Calculations on the reaction N-TiCl3* + NH3 + NH3 → N-TiCl2(NH2)* + NH3·HCl (co-reactant's ligand exchange; following N-H* + TiCl4 → N-TiCl3* + HCl; the grafted Ti is bonded to one N and two NH of the surface) on TiN(111), with a full layer of NH in the places of the next N (lateral cell area of 0.93 nm²) with rev-vdW-DF2//r2SCAN+rVV10 (remark: not checked against measurements) yield an E_ads of both co-adsorbed molecules before reaction (negative if bound) of -1.24 eV and a ΔE_rxn from the separated reactants to the adsorbed products, prior to desorption of -0.55 eV. With DFT (r2SCAN), we obtain for germanium substituting for aluminum at the Σ5 (310)[001] symmetric tilt grain boundary in θ-CuAl₂ (solute at its minimum-energy site, area per solute 0.91 nm²) a shortest Ge-Cu distance from the solute of 2.55 Å, a shortest Ge-Al distance from the solute of 2.58 Å, a Bader charge of the Ge solute of -1.23 e and a Ge solute Voronoi volume of 15.6 Å^3. With DFT (r2SCAN), we obtain for Ti migration by the vacancy mechanism in AuAl2 (Fm-3m) (on Al's site, paired with a vacancy of Al) a titanium Bader net charge in the minimum-energy state of 1.50 e, a Ti magnetic moment in the lowest-energy configuration of 0 μ_B, a relaxation volume Ω_rel of the lowest-energy state of -1.1 Å^3, a closest Ti-Au contact in the lowest-energy structure of 2.59 Å and a closest Ti-Al contact in the lowest-energy structure of 2.99 Å. Calculations on an O atom (bonded to 1 Ga and 3 Zn; 2.89 Å from the defect) at interstitial H (charge +1; as a hydroxyl; nearest metals Ga at 2.4 Å, Zn at 2.4 Å, Zn at 2.5 Å, Ga at 2.6 Å and Zn at 2.7 Å) in a-GaZnO (Ga:Zn = 1:5) with DFT (r2SCAN) (remark: not checked against measurements; a learned potential made the glass; without the cell's charged background, about 0.2 eV higher per unit of positive charge; with the core hole its sign may differ) yield an O 1s binding energy shift in the initial-state approximation, relative to the O mean in the pristine film of 0.20 eV and an initial-state O 1s core-level shift (CLS) from the same atom's binding energy in the pristine structure of 0.04 eV. With r2SCAN+rVV10, we obtain for the band of the bend of OH bonded to Si (mixed with the Si-O stretch of O bonded to B and Si; Si-O stretch of OH bonded to Si; 2 modes per cell) at the reacting site after the step O-H* + BCl3 → O-BCl2* + HCl on SiO₂(101) (α-cristobalite, 4.9 single silanols/nm²) (A_cell = 1.6 nm²) (remark: the product may have lower forms) a relative contribution of the named vibration to the band of 34 %. With PBE0-D3(BJ)/SMD//B3LYP-D4 with no outer waters and a literature proton hydration energy, we obtain for [ScCl(H₂O)₅]²⁺(aq) ⇌ [ScCl(OH)(H₂O)₄]⁺(aq) + H⁺(aq) (remark: the same calculation in ωB97M-V/SMD missed its lab check; the method's mean absolute error on like measurements is 4.1 log units) an acidity constant pK_a at 25 °C of 1.4. With DFT (r2SCAN), we obtain for Cu at an interstitial site next to Ba substituting for Hf in m-hafnia (q = -3) (remark: such values missed their lab check) an O 1s initial-state CLS (binding-energy scale, perfect-crystal reference) of one atom at a distance of 1.8 Å from the defect centre of -0.81 eV, an O 1s initial-state CLS (binding-energy scale, perfect-crystal reference) of one atom at a distance of 2.1 Å from the defect centre of -0.87 eV, an initial-state O 1s core-level binding-energy shift relative to the perfect crystal (single atom 2.5 Å from the defect center, lower value of the 2 inequivalent sites at that distance) of -1.10 eV, an initial-state ΔE_B(O 1s) w.r.t. perfect crystal (one atom at r = 2.5 Å from defect center, higher-valued of 2 site types at this r) of 0.25 eV, an O 1s initial-state CLS (binding-energy scale, perfect-crystal reference) of one atom at a distance of 2.6 Å from the defect centre of -1.00 eV and an O 1s initial-state CLS (binding-energy scale, perfect-crystal reference) of one atom at a distance of 3.2 Å from the defect centre of -1.27 eV. With harmonic transition-state theory on RPBE//rev-vdW-DF2, we obtain for the reaction SiH3N(CH3)2* → SiH2N(CH3)2* + H* on Si-terminated MnP-type RhSi(011) (axes b < a < c) precovered with 10.1 F per nm² (1.58 nm² cell) (remark: the surface itself rearranges; the layer rearranges into a lower form than its reference; it may split as it lands; the layer has a lower arrangement that the search missed; counts from the reactant's rearranged layer; may include a further rebuilding of the surface; may be too fast, as any rise to the separated fragments isn't counted) a base-10 logarithm of the forward reaction rate constant in s⁻¹ at 200 °C of 9.1, a base-10 logarithm of the forward reaction rate constant in s⁻¹ at 300 °C of 9.7 and a base-10 logarithm of the forward reaction rate constant in s⁻¹ at 400 °C of 10.2. Calculations on a shorted capacitor of polar (Pca21) Hf0.5Zr0.5O2 (001) between Ti-ended TiN(111) electrodes (8 cation planes thick, ordered alloy, at +1% biaxial strain, rock-salt TiN strained to fit the film, abrupt single-domain model, polarization counted from cubic fluorite) with TASK on r2SCAN+rVV10 geometries (remark: the same calculation in r2SCAN+rVV10 missed its lab check; includes any change in the interface's bonding) yield a Δφ_Bn on switching P from pointing toward the electrode to pointing away from it of 0.22 eV. Calculations on oxidation of the Si-Si bond of SiH(OH)₂-SiH₃ (Si cluster model) by peracetic acid(aq) with HF(aq) (+3 explicit H2O, [etchant] = 1 mol/L, preassociated, alternative to the lowest path, stepwise oxidation) with ωB97M-V/C-PCM//B3LYP-D4 (remark: this method missed its lab check) yield a ΔG‡(25 °C, largest rise from reactants or any earlier minimum) of 76.8 kJ mol⁻¹. Calculations on a lone Au adatom on 1.5% biaxially compressed Pt(111) with RPBE (remark: not checked against measurements) yield a lowest-barrier direction's hop activation energy of 0.147 eV. Calculations on rock-salt Al₀.₇₅Sc₀.₂₅N co-doped with 8.33 at.% Ca and 8.33 at.% Ti (cation basis) (σ = 0, single SQS configuration, Al₂₈Sc₁₂Ti₄Ca₄N₄₈) with r2SCAN+rVV10 yield an effective coordination number around Al of 5.6, an average bond length of Al of 2.060 Å, an effective coordination number around Sc of 5.8, an average bond length of Sc of 2.181 Å, an effective coordination number around Ca of 5.8 and an average bond length of Ca of 2.286 Å. With r2SCAN on r2SCAN+rVV10 geometries, we obtain for an N atom (in C12H30N4W; bonded to 2 C and W, and to Ta of the surface) of reacted W(NtBu)2(NMe2)2 (split into C10H24N3W (on N and Ta) and C2H6N (on Ta)) on adsorbate-free cubic-phase TaN(100) with structural distortion (surface coverage 0.65 nm⁻²) (remark: the thin slab distorts; the surface is metastable, as it has a lower form; other products may be lower) a N Bader charge (ground state) of -1.24 e, a net Bader charge of the core-ionized nitrogen atom, core-hole charge included of -1.18 e and a gain in QTAIM electron population of the adsorbate due to the core hole (exaggerates the charge transfer) of 0.59. With harmonic transition-state theory on RPBE//rev-vdW-DF2, we obtain for the reaction Ir(MeCp)(chd)* → Ir(cyclo[C(CH2)CHCHCHCH])(chd)* + H* on Ir(111) precovered with 5.6 CO per nm² (1.61 nm² cell, chd: 1,3-cyclohexadiene) (remark: any barrier to entering the layer is left out; may be too fast, as any rise to the separated fragments isn't counted) a log10(reaction probability per collision from the gas) at 300 °C, site blocking by the layer ignored of -21.0. Calculations on an In atom (bonded to 5 O; to 6 O without the defect; 2.76 Å from the defect) at an O vacancy holding one H (charge +1; as H on metal; the missing O was bonded to 4 In; nearest metals In at 2.1 Å, In at 2.2 Å, In at 2.3 Å, In at 2.8 Å and In at 3.8 Å) in amorphous InGaZnO_x (In/Ga/Zn molar ratio 4/1/1) with DFT (r2SCAN) (remark: such values missed their lab check, which had only other elements; a learned potential made the glass) yield a C_Q(¹¹⁵In) of -189 MHz and an electric-field-gradient (EFG) asymmetry η of 0.67. Calculations on the gas-phase ligand exchange Ti(N(CH3)2)2Cl2 + SiH3N(CH3)2 → Ti(N(CH3)2)3Cl + SiH3Cl with transition-state theory with Eckart tunneling on ωB97M-V//ωB97X-D3(BJ) (remark: not checked against measurements) yield a common logarithm of the limiting high-pressure reaction probability per collision at 100 °C of -15.9, a common logarithm of the limiting high-pressure reaction probability per collision at 200 °C of -14.2, a common logarithm of the limiting high-pressure reaction probability per collision at 300 °C of -13.1 and a common logarithm of the limiting high-pressure reaction probability per collision at 400 °C of -12.3. With DFT (r2SCAN), we obtain for tetragonal (P42/nmc) ZrO₂:Y with Y at a cation-site fraction of 12.5% and compensating V_O at an O-site fraction of 3.12% (epitaxial constraint: polar phase (001), biaxial strain -2%, orientation of lowest energy for this phase, 1 SQS, Zr₂₈Y₄O₆₂) (remark: not checked against measurements) an average high-frequency dielectric constant ε_∞ of 4.92. With DFT-PBEsol, we obtain for the band of the N-N stretch of NH2 bonded to N and Rh (mixed with the wag of NH2 bonded to N and Rh; one mode per cell) at the reacting site after the step N2H4 → NHNH2* + H* (N2H4 dissociates at a bond to H) on pristine Rh(111) slab (A_cell = 1.0 nm²) (remark: such values missed their lab check in r2SCAN+rVV10; the product may have lower forms) a harm. freq. of 913 1/cm. With RPBE//rev-vdW-DF2, we obtain for the reaction Ru(acac)2(CO)2* → Ru(acac)(CO)2* + acac* on Al-terminated RuAl(100) precovered with 14.9 Al per nm² (1.61 nm² cell, acac: acetylacetonate) (remark: the layer is metastable; the clean surface was searched harder than the layer; DFT didn't follow the whole path; it binds differently on the clean surface) a coverage-induced shift of the transition-state energy from its clean-surface value, both relative to the gas phase of 1.95 eV. Calculations on a single Cu adatom at an A step (with a square microfacet) of Zr(0001) with transition-state theory on RPBE with PBEsol's prefactor (remark: the same calculation in r2SCAN+rVV10 missed its lab check on barriers; the program warned about an electronic state; the slab's magnetism may be an artefact) yield a terrace site-to-site jump frequency per path at 25 °C of 4.2e+10 s⁻¹ and a terrace site-to-site jump frequency per path at 100 °C of 9e+10 s⁻¹. With rev-vdW-DF2, we obtain for the reaction Co(acac)3* → Co(acac)2* + acac* on Co/Si-terminated CoSi(100) precovered with 14.1 Si per nm² (1.56 nm² cell, acac: acetylacetonate) (remark: this method missed its lab check on clean surfaces' barriers) an E_TS relative to the gas-phase reactant of -0.65 eV. Calculations on a surface O atom (bonded to H and 2 Al, and to Ti of the adsorbate; level with the adsorbate-free surface's top heavy atom) beside the adsorbed product of the step O-H* + O-TiCl3* → (O)2TiCl2* + HCl (earlier: TiCl4 binds at O-H and loses Cl as HCl) on hydroxylated α-Al2O3(0001), with 15.3 bridging OH per nm² (coverage 0.73 per nm²) with r2SCAN+rVV10 (remark: the product may have lower forms) yield a r(O-H) of 0.97 Å, a length of the shortest oxygen–aluminum bond of 1.87 Å, a longest O-Al bond distance of 2.07 Å and an O–Ti bond length to the adsorbate of 2.10 Å. Calculations on an O atom (neighbours Zn at 2.00 Å (which has 4 O), In at 2.09 Å (4 O), Zn at 2.11 Å (4 O), In at 2.30 Å (6 O); 2.69 Å from the defect) at an O vacancy (charge +2; the missing O was bonded to 2 In and 2 Zn; nearest metals Zn at 2.1 Å, In at 2.2 Å, In at 2.3 Å, Zn at 2.4 Å and Zn at 3.2 Å) in amorphous InGaZnO_x (In/Ga/Zn molar ratio 5/1/6) with DFT (r2SCAN) (remark: not checked against measurements; a learned potential made the glass; without the cell's charged background, about 0.2 eV higher per unit of positive charge; with the core hole its sign may differ) yield an O 1s binding energy shift in the initial-state approximation, relative to the O mean in the pristine film of 0.66 eV and an initial-state O 1s core-level shift (CLS) from the same atom's binding energy in the pristine structure of 0.96 eV. Calculations on an O atom (bonded to 2 In and 2 Zn; 2.97 Å from the defect) at an O vacancy holding one H (charge +1; as H on metal; the missing O was bonded to 4 In; nearest metals In at 2.1 Å, In at 2.2 Å, In at 2.4 Å, In at 2.7 Å and Zn at 3.0 Å) in amorphous InGaZnO_x (In/Ga/Zn molar ratio 2/1/3) with HSE06 on r2SCAN geometries (remark: such values missed their lab check; a learned potential made the glass) yield a ¹⁷O quadrupolar coupling constant C_Q of -3.82 MHz.